Calculated properties

NaSrBi, (10-10) film, about 7 Å thick (on the ordered crystal's own axes), with Ba for the outermost Sr
functional: HISS+SOC
calculated smallest direct gap: 0.452 eV

Cs₃H₂F in P3̄m1, Csᵢ⁰ defect, 24-atom supercell, elemental reference states
functional: HSE
remark: doubtful: it includes the strain energy of another functional's geometry
defect formation energy: 3.19 eV

Ba₂GaSn₆ in Fm3̄m, Al_Ga defect, 1 out of 4
functional: r2SCAN+SOC
density of states within about 0.4 eV of the Fermi level: 0.490 states/eV per atom

Y2GeCl2 in R-3m
functional: rVV10
lowest optical phonon at the zone centre (negative if imaginary): 97.22 cm⁻¹

Y₄ZnGa₃ in Imm2
functional: BEEF-vdW
density of states within about 0.2 eV of the Fermi level: 0.948 states/eV per atom

ZnInGa in P4/nmm
functional: vdW-DF3-opt2
calculated band gap: 0.00 eV

W4Mo2C3 in Cm
functional: GGA-PBEsol
elastic Debye temperature: 496.8 K

Sr₂MgIn₂ in P4/mbm
functional: PET-OMat-S (machine-learned potential)
bulk modulus: 26 GPa